Simulation summary

crystal; theory; remark; result
GaSe containing 10^17.3 Cd atoms/cm³, grown at 800 °C and anion richness 1 (0 = anion-poor, 1 = anion-rich); HSE06 defect and phase energies in mass action; -; "log10 of the solubility per cm³ 16.98; supersaturation 0.125 eV"
Mg-doped CuGaO2 (10^20.1 cm⁻³) grown at 1100 °C with an anion share of 0.8 and a Cu share of 1; our DFT code (r2SCAN); a lower limit; log10 of the solubility per cm³ 21.50
synthetic diamond (C) grown at 1100 °C and containing beryllium impurities at 10^19.6 per cm³; VASP (PBEsol); an upper limit; log10 of the solubility per cm³ 10.00
GaSb containing 10^20.56 Be atoms/cm³, grown at 700 °C and anion richness 0.9 (0 = anion-poor, 1 = anion-rich); HSE (33% exact exchange) defect energies in mass action; -; log10 of the solubility per cm³ 20.23
CuAlS2 + 10% CuGaS2 (dopants: Zn 10^20.5/cm³ and Ge 10^20.2/cm³, growth conditions: 950 °C, anion share 1, Cu share 1); VASP (PBEsol with hybrid band edges); -; "log10 of the solubility per cm³ 21.13; supersaturation -0.163 eV"
SnO2–GeO2 alloy (15% GeO2) doped with N to 10^15.4 cm⁻³ and grown at 600 °C, anion share 1 and a hydrogen partial pressure of 10^0 bar; our DFT code (r2SCAN); "hydrogen from H2 or its compound with the anion, whichever gives it the lower chemical potential; an upper limit"; log10 of the solubility per cm³ 10.00
Be-doped CuGaSe2 (10^17.5 cm⁻³) grown at 950 °C with an anion share of 1 and a Cu share of 1; VASP (PBEsol); -; "log10 of the solubility per cm³ 21.02; supersaturation -0.855 eV"
GaAs with 25% GaP, doped with 10^20.7 cm⁻³ Zn, grown at 1000 °C with anion share 0; VASP (PBEsol); -; log10 of the solubility per cm³ 20.25
GaAs, doped with 10^18.3 cm⁻³ Mg, grown at 800 °C with anion share 0.9; HSE (33% exact exchange) defect and phase energies in mass action; -; "log10 of the solubility per cm³ 18.84; supersaturation -0.232 eV"
ZnSe–ZnS alloy (44% ZnS) doped with Na to 10^17 cm⁻³ and grown at 1000 °C at anion share 0.95; HSE (33% exact exchange) defect and phase energies in mass action; -; "log10 of the solubility per cm³ 17.33; supersaturation -0.155 eV"
GaAs alloyed with 30% AlAs, co-doped with 10^19.8 cm⁻³ Be and 10^19.45 cm⁻³ Te and grown at 900 °C with an anion share of 0.64; HSE (33% exact exchange) defect energies in mass action; -; "log10 of the solubility per cm³ 19.98; supersaturation -0.115 eV"
GaAs containing 10^20.6 Be atoms/cm³, grown at 1000 °C and anion richness 0.67 (0 = anion-poor, 1 = anion-rich); HSE (33% exact exchange) defect and phase energies in mass action; -; "log10 of the solubility per cm³ 20.12; supersaturation 0.215 eV"
CuBr containing 10^16 Li atoms/cm³, grown at 350 °C and anion richness 0.7 (0 = anion-poor, 1 = anion-rich); VASP (PBEsol with hybrid band edges); a lower limit; log10 of the solubility per cm³ 21.50
cubic BN, doped with 10^18 cm⁻³ Be, grown at 900 °C with anion share 0; VASP (PBEsol with hybrid band edges); -; log10 of the solubility per cm³ 13.73
GaP containing 10^18.5 Zn atoms/cm³, grown at 900 °C and anion richness 0.5 (0 = anion-poor, 1 = anion-rich); HSE (33% exact exchange) defect and phase energies in mass action; -; "log10 of the solubility per cm³ 19.35; supersaturation -0.357 eV"
Ge:Ga ([Ga] = 10^20.62 cm⁻³) grown at 900 °C; HSE (25% exact exchange in Si, 33% in Ge) defect energies with mass action; -; log10 of the solubility per cm³ 20.72
Li-doped CuInSe2 (10^18 cm⁻³) grown at 600 °C with an anion share of 1 and a Cu share of 0.7; HSE with 33% exact exchange; a lower limit; log10 of the solubility per cm³ 21.50
Li-doped CuGaS2 (10^17.2 cm⁻³) grown at 900 °C with an anion share of 1 and a Cu share of 1; VASP (PBEsol with hybrid band edges); a lower limit; log10 of the solubility per cm³ 21.50
ZnTe with 20% MgTe, doped with 10^17 cm⁻³ Li, grown at 800 °C with anion share 1 and 10^−1 bar of hydrogen, annealed at 500 °C; VASP (PBEsol with hybrid band edges); -; "log10 of the solubility per cm³ 20.77; supersaturation -0.796 eV"
AlAs:Be,Te ([Be] = 10^17.2 cm⁻³, [Te] = 10^19.1 cm⁻³) grown at 900 °C with anion share 0.1; VASP (PBEsol); -; "log10 of the solubility per cm³ 19.38; supersaturation -0.408 eV"
Zn-doped CuAlS2 (10^20.2 cm⁻³) grown at 950 °C with an anion share of 1 and a Cu share of 1; HSE (33% exact exchange) defect energies with mass action; -; "log10 of the solubility per cm³ 20.30; supersaturation -0.0258 eV"
ZnTe, doped with 10^20.47 cm⁻³ Li, grown at 1000 °C with anion share 0.22 and 10^0 bar of hydrogen, annealed at 450 °C; VASP (PBEsol); -; "log10 of the solubility per cm³ 21.09; supersaturation -0.0980 eV"
GaAs with 20% GaP, doped with 10^19.9 cm⁻³ Be, grown at 1000 °C with anion share 0.53; HSE (33% exact exchange) defect energies in mass action; -; log10 of the solubility per cm³ 20.23
GaAs containing 10^19.6 Zn atoms/cm³, grown at 1000 °C and anion richness 0.6 (0 = anion-poor, 1 = anion-rich); VASP (PBEsol with hybrid band edges); -; "log10 of the solubility per cm³ 20.44; supersaturation -0.389 eV"